{"compound": "H-adsorbed Cu(110) (θ = 22.3 H/nm², initially adsorbate-free surface)", "system": "reaction 1/2 H2(g) → H(surface), 0.72 nm² cell", "method": "RPBE//r2SCAN+rVV10", "remark": "r2SCAN+rVV10 missed its lab check", "mean differential reaction energy over the range from zero to this coverage [eV]": 0.15, "mean differential reaction energy over the coverage step from 16.7 per nm² to this coverage [eV]": 0.44}
{"compound": "(2×1)-reconstructed Si(100) carrying one H on every dimer atom and 5.1 adsorbed HCl/nm²", "system": "reaction HCl(g) → HCl(surface, split or whole), 1.18 nm² cell", "method": "HSE06//r2SCAN+rVV10", "remark": "r2SCAN+rVV10 missed its lab check on metals; a rebuilt layer, which a real surface needn't reach", "mean differential reaction energy over the range from zero to this coverage [eV]": -0.72, "mean differential reaction energy over the coverage step from 3.4 per nm² to this coverage [eV]": -0.74}
{"compound": "initially clean monoclinic HfO2(-111) with 5.3 O per nm² each replaced by 2 Br", "system": "reaction O(surface) + 2 HBr(g) → 2 Br(surface) + H2O(g), 1.31 nm² cell", "method": "(RPA+rSE)@PBEsol//r2SCAN+rVV10", "remark": "not checked against measurements; a rebuilt layer, which a real surface needn't reach; rSE may overbind here", "mean differential reaction energy over the range from zero to this coverage [eV]": -0.84}
{"compound": "H-adsorbed Mo(110) (θ = 3.6 H/nm², initially adsorbate-free surface)", "system": "reaction H(g) → H(surface), 0.84 nm² cell", "method": "r2SCAN+rVV10", "remark": "this method missed its lab check", "mean differential reaction energy over the range from zero to this coverage [eV]": -3.16}
{"compound": "rearranged form of α-cristobalite SiO2(101) with NH2, after replacing 1.2 NH2 per nm² by Cl", "system": "reaction NH2(surface) + 1/2 Cl2(g) → Cl(surface) + 1/2 N2(g) + H2(g), 1.63 nm² cell", "method": "RPBE//r2SCAN+rVV10", "remark": "not checked against measurements; the surface is metastable, as it has a lower form", "mean differential reaction energy over the range from zero to this coverage [eV]": -0.51}
{"compound": "initially bare β-Si3N4(10-10), after replacing 2 N by 3 O at 4.5 places per nm²", "system": "reaction 2 N(surface) + 3 H2O(g) → 3 O(surface) + 2 NH3(g), 1.32 nm² cell", "method": "rev-vdW-DF2//r2SCAN+rVV10", "remark": "not checked against measurements; a rebuilt layer, which a real surface needn't reach; the slab may be too thin", "mean differential reaction energy over the range from zero to this coverage [eV]": -6.14, "mean differential reaction energy over the coverage step from 3.0 per nm² to this coverage [eV]": -6.42}
{"compound": "initially bare Ir(111), after adsorbing 3.9 F per nm²", "system": "reaction HF(g) → F(surface) + 1/2 H2(g), 0.76 nm² cell", "method": "rev-vdW-DF2//r2SCAN+rVV10", "remark": "r2SCAN+rVV10 missed its lab check", "mean differential reaction energy over the range from zero to this coverage [eV]": 0.27}
{"compound": "I-adsorbed Al(110) (θ = 4.4 I/nm², initially adsorbate-free surface)", "system": "reaction 1/2 I2(g) → I(surface), 0.90 nm² cell", "method": "rev-vdW-DF2//r2SCAN+rVV10", "remark": "r2SCAN+rVV10 missed its lab check", "mean differential reaction energy over the range from zero to this coverage [eV]": -1.61, "mean differential reaction energy over the coverage step from 2.2 per nm² to this coverage [eV]": -1.61}
{"compound": "initially bare RuAl(110), after adsorbing 8.0 N per nm²", "system": "reaction N(g) → N(surface), 1.00 nm² cell", "method": "rev-vdW-DF2//r2SCAN+rVV10", "remark": "r2SCAN+rVV10 missed its lab check; r2SCAN+rVV10's magnetism here may be an artefact; this coverage is unstable against its neighbours, or a lower structure was missed", "mean differential reaction energy over the range from zero to this coverage [eV]": -5.53}
{"compound": "AlN(10-10), with one OH on each top Al and one H on each top N, after adsorbing 4.3 HCl per nm²", "system": "reaction HCl(g) → HCl(surface, split or whole), 0.93 nm² cell", "method": "HSE06//r2SCAN+rVV10", "remark": "not checked against measurements; a rebuilt layer, which a real surface needn't reach; the starting surface has a lower form", "mean differential reaction energy over the range from zero to this coverage [eV]": -0.97, "mean differential reaction energy over the coverage step from 2.2 per nm² to this coverage [eV]": -1.00}
{"compound": "originally unterminated anatase TiO2(101) in which 0.9 oxygen atoms per nm² have each been exchanged for 2 chlorine", "system": "reaction O(surface) + 2 HCl(g) → 2 Cl(surface) + H2O(g), 1.16 nm² cell", "method": "RPBE//r2SCAN+rVV10", "remark": "not checked against measurements", "mean differential reaction energy over the range from zero to this coverage [eV]": -0.38}
{"compound": "hydroxylated monoclinic ZrO2(-111), with 4.5 bridging OH per nm², after replacing 0.8 OH per nm² by F", "system": "reaction OH(surface) + 1/2 F2(g) → F(surface) + 1/2 O2(g) + 1/2 H2(g), 1.33 nm² cell", "method": "HSE06//r2SCAN+rVV10", "remark": "not checked against measurements", "mean differential reaction energy over the range from zero to this coverage [eV]": -0.96}
{"compound": "N-adsorbed Ru(0001) (θ = 4.0 N/nm², initially adsorbate-free surface)", "system": "reaction NH3(g) → N(surface) + 3/2 H2(g), 0.76 nm² cell", "method": "rev-vdW-DF2//r2SCAN+rVV10", "remark": "r2SCAN+rVV10 missed its lab check", "mean differential reaction energy over the range from zero to this coverage [eV]": -0.26}
{"compound": "germanium (100) surface, initially bare with p(2×2) buckled dimers, with 1.6 × 10¹⁴ F atoms/cm² adsorbed", "system": "reaction 1/2 F2(g) → F(surface), 1.28 nm² cell", "method": "rev-vdW-DF2//r2SCAN+rVV10", "remark": "r2SCAN+rVV10 missed its lab check on metals", "mean differential reaction energy over the range from zero to this coverage [eV]": -3.54}